1. MgBeSe2 in Cm, neutral Mg vacancy (site 2 of 2), 48-atom cell: DFT-PBEsol net spin moment of the cell 0.001 μB, largest spin moment on one atom 0.144 μB
2. rhombohedral ordered Si0.5Ge0.5 in #146, neutral point defect V_Ge (site 1 of 4), calculated in a cell of 48 atoms: hybrid DFT (HSE06) (remark: doubtful) net spin moment of the cell 0.000 μB, largest spin moment on one atom 0.000 μB
3. rhombohedral BaHfS3 (barium hafnium sulfide) in #167, neutral point defect V_Ba, calculated in a cell of 30 atoms: DFT-PBEsol (remark: doubtful) net spin moment of the cell 0.362 μB, largest spin moment on one atom 0.034 μB
4. calcium titanate-type magnesium aluminium oxide, point defect P_Mg, 16.7% P substitution: DFT (LDA) net spin moment of the cell 0.998 μB, largest spin moment on one atom 0.400 μB
5. tetragonal ADA (H6AsNO4), point defect Si_As, sublattice concentration 1/4: AM05 net spin moment of the cell 1 μB
6. CsCuBr3 in I4/mmm, neutral Br vacancy (site 2 of 2), 30-atom cell: DFT (r2SCAN) net spin moment of the cell 1 μB, largest spin moment on one atom 0.315 μB
7. rhombohedral Sr2KRbI6 in #146, point defect Se_I (site 1 of 2), sublattice concentration 1/18: DFT (r2SCAN) net spin moment of the cell 1 μB, largest spin moment on one atom 0.755 μB
8. monoclinic GaLi5S4 in #11, point defect I_S (site 1 of 3), sublattice concentration 1/16: DFT-PBEsol net spin moment of the cell 1 μB, largest spin moment on one atom 0.232 μB
9. orthorhombic Ca2SnO4 (dicalcium stannate) in #55, point defect Mg_Sn, sublattice concentration 1/4: LDA+U net spin moment of the cell 2 μB, largest spin moment on one atom 0.321 μB
10. rhombohedral Ni2LiIO6 in #146, neutral point defect Ni_I, calculated in a cell of 40 atoms: SCAN+rVV10 net spin moment of the cell 3.001 μB, largest spin moment on one atom 1.669 μB
11. cubic La2CaO4 in #227, point defect N_O, sublattice concentration 1/32: DFT-PBEsol net spin moment of the cell 1 μB, largest spin moment on one atom 0.701 μB
12. Cd2GeSe4 in I-4, As substituting for Se, 1 in 20: DFT (LDA) net spin moment of the cell 1 μB, largest spin moment on one atom 0.700 μB
13. triclinic La3SbO3 in #2, point defect Si_Sb, sublattice concentration 1/4: DFT (LDA) (remark: doubtful) net spin moment of the cell 0.002 μB, largest spin moment on one atom 0.000 μB
14. MgNi2SbO6 in R3, Cd substituting for Ni (site 2 of 2), 1 in 8: HISS net spin moment of the cell 10 μB, largest spin moment on one atom 1.711 μB
15. ilmenite CdSnO3 in R-3, Y substituting for Sn, 1 in 8: DFT (r2SCAN) net spin moment of the cell 1 μB, largest spin moment on one atom 0.103 μB
16. TlSe-type InGaTe2 in I4/mcm, Co substituting for In, 1 in 8: r²SCAN+rVV10 (remark: doubtful: the run may have ended in a false, metastable or unconverged electronic or spin state) net spin moment of the cell 2.041 μB, largest spin moment on one atom 2.203 μB
17. kusachiite (bismuth cuprate), point defect Zn_Bi, sublattice concentration 1/8: r²SCAN+rVV10 (remark: not the ground state) net spin moment of the cell 3 μB, largest spin moment on one atom 0.621 μB
18. gahnite (zinc aluminate), point defect P_Zn, sublattice concentration 1/8: DFT (r2SCAN) net spin moment of the cell 1 μB, largest spin moment on one atom 0.253 μB
19. trigonal La2S2Po in #164, point defect Bi_Po, 16.7% Bi substitution: SOGGA (remark: doubtful: the moment doesn't fit the electron count, so bands are partly filled on this k-mesh) net spin moment of the cell 0.540 μB, largest spin moment on one atom 0.135 μB
20. monoclinic MnCaGe2O7 in #5, point defect Cl_O (site 2 of 4), sublattice concentration 1/21: BEEF-vdW net spin moment of the cell 9.999 μB, largest spin moment on one atom 3.520 μB
21. Ruddlesden-Popper ZrBa2O4, point defect Co_Zr, sublattice concentration 1/5: DFT (r2SCAN) net spin moment of the cell 5 μB, largest spin moment on one atom 3.266 μB
22. Co3B2O6 kotoite, point defect Cu_Co (site 1 of 2), sublattice concentration 1/12: DFT-PBEsol (remark: not the ground state) net spin moment of the cell 34 μB, largest spin moment on one atom 2.593 μB
23. AsP5, neutral point defect V_P (site 4 of 5) in a sheet, calculated in a cell of 30 atoms: DFT (r2SCAN) net spin moment of the cell 1 μB, largest spin moment on one atom 0.289 μB
24. monoclinic CdCu2SiS2Se2 in #5, point defect Sb_Cd, sublattice concentration 1/4: DFT-PBEsol (remark: doubtful) net spin moment of the cell 0.112 μB, largest spin moment on one atom 0.030 μB